Calculated properties

PBE predicts that a (110)-oriented surface of chalcopyrite CuGaSe2 in I-42d, #122 (film thickness 3.9 Å) (remark: doubtful: it includes the strain energy of another functional's geometry) has a surface energy of 0.24 J/m².

BLYP predicts that a (001)-oriented surface of face-centered cubic Pd (film thickness 3.9 Å) (remark: doubtful: it includes the strain energy of another functional's geometry) has a surface energy of 0.96 J/m². As measured, Pd (fcc, Fm-3m) has a mean surface energy of 2.1 J/m².

PET-OMat-S+D3(BJ) (machine-learned potential) predicts that a (001)-oriented surface of KSbSe2 in P2/c, #13 (film thickness 6.3 Å) has a surface energy of 0.26 J/m².

PBEsol gives the (11-20) surface of Cd2SeTe in P3m1 (6.7 Å film) a surface energy of 0.26 J/m².

r2SCAN predicts that a (11-20)-oriented surface of Ca2Zn2S3Se in P3m1, #156 (film thickness 4.2 Å) (remark: doubtful: it includes the strain energy of another functional's geometry) has a surface energy of 0.23 J/m².

LDA predicts that a (11-20)-oriented surface of 2H-AgCoO2 (film thickness 4.3 Å) (remark: doubtful: it includes the strain energy of another functional's geometry) has a surface energy of 1.92 J/m².

PBEsol predicts that a (100)-oriented surface of Cd5S2Se2Te in I-4m2, #119 (film thickness 8.6 Å) has a surface energy of 0.33 J/m².

PBE gives the (11-20) surface of LiCuHBr in R3m (5.6 Å film) a surface energy of 0.09 J/m².

PBE+D3(BJ) predicts that a (11-20)-oriented surface of InBP2 in P3m1, #156 (film thickness 3.7 Å) (remark: doubtful: it includes the strain energy of another functional's geometry) has a surface energy of 0.31 J/m².

CHGNet 0.3.0 (machine-learned potential) gives the (10-10) surface of NiAs-type VP in P63/mmc (8.1 Å film) a surface energy of 0.81 J/m².

RPBE gives a (001)-oriented surface of tetragonal MoO2 (film thickness 7.9 Å) (remark: doubtful: it includes the strain energy of another functional's geometry) a surface energy of 0.95 J/m².

PET-OMat-S (machine-learned potential) predicts that the (001) surface of NiS2 in Pnma (11.1 Å film) has a surface energy of 0.34 J/m².

r²SCAN+SOC predicts that a (110)-oriented surface of OsRhAl2 in Fm-3m, #225 (film thickness 16.9 Å) (remark: doubtful: it includes the strain energy of another functional's geometry) has a surface energy of 2.53 J/m².

PET-MAD-S 1.6+D3(BJ) (machine-learned potential) gives a (10-10)-oriented surface of PbCa2F6 in P-3m1, #164 (film thickness 13.7 Å) a surface energy of 0.83 J/m².

WC predicts that a (110)-oriented surface of InBi in F-43m, #216 (film thickness 7.3 Å) has a surface energy of 0.37 J/m².

r²SCAN+rVV10+SOC gives the (010) surface of TiNbB2 in Amm2 (6.5 Å film) (remark: doubtful: it includes the strain energy of another functional's geometry) a surface energy of 3.99 J/m².

PBE predicts that a (100)-oriented surface of Sc4InN5 in C2/m, #12 (film thickness 13.8 Å) (remark: doubtful: it includes the strain energy of another functional's geometry) has a surface energy of 3.28 J/m².

r2SCAN gives the (010) surface of CoCuGaAs in Pmn21 (11.5 Å film) a surface energy of 1.73 J/m².

PBE gives the (010) surface of lautite (CuAsS) in Pnma (5.7 Å film) a surface energy of 0.37 J/m².

PW91 gives a (001)-oriented surface of orthorhombic Ta3N5 (film thickness 15.5 Å) (remark: doubtful: it includes the strain energy of another functional's geometry) a surface energy of 1.70 J/m².

PBE gives a (110)-oriented surface of MnCo2Ge in Fm-3m, #225 (film thickness 4.0 Å) (remark: doubtful: it includes the strain energy of another functional's geometry) a surface energy of 2.11 J/m².

SevenNet-l3i5 (machine-learned potential) gives a (010)-oriented surface of Pt2GeSi in P21/m, #11 (film thickness 3.6 Å) a surface energy of 0.83 J/m².

PBEsol gives a (010)-oriented surface of MgCdZn2O4 in Amm2, #38 (film thickness 11.8 Å) a surface energy of 2.41 J/m².

optB88-vdW predicts that a (11-20)-oriented surface of PbGeCSi in P3m1, #156 (film thickness 7.6 Å) (remark: doubtful: it includes the strain energy of another functional's geometry) has a surface energy of 0.85 J/m².

PBEsol gives a (100)-oriented surface of Co2NiSi6 in I4/mmm, #139 (film thickness 5.6 Å) a surface energy of 1.90 J/m².

EAM (force field) predicts that the (001) surface of TiMoAl4 in C2/m (6.0 Å film) has a surface energy of 1.46 J/m².

PBEsol predicts that a (001)-oriented surface of scheelite-type AgReO4 (film thickness 5.7 Å) has a surface energy of 0.21 J/m².

PBEsol gives a (100)-oriented surface of Ni2GaAs in Pmn21, #31 (film thickness 3.5 Å) (remark: doubtful: it includes the strain energy of another functional's geometry) a surface energy of 1.32 J/m².

LAK predicts that a (110)-oriented surface of MgV2O6 in C2/m, #12 (film thickness 6.5 Å) (remark: doubtful: it includes the strain energy of another functional's geometry) has a surface energy of 0.60 J/m².

PBE predicts that a (11-20)-oriented surface of Li2TaSbO6 in R-3, #148 (film thickness 5.2 Å) has a surface energy of 0.89 J/m².

CHGNet 0.3.0 (machine-learned potential) gives a (110)-oriented surface of TaTiAl8 in P2/m, #10 (film thickness 10.2 Å) a surface energy of 0.88 J/m².

MACE-MPA-0 (machine-learned potential) predicts that a (010)-oriented surface of GeHfO4 in P21/m, #11 (film thickness 7.8 Å) has a surface energy of 0.48 J/m².